Calculated properties

| formula | symmetry | method | cell volume per atom [Å³/atom] |
|---|---|---|---|
| KPd₃Bi₄ | #164 | r2SCAN meta-GGA | 27.1 |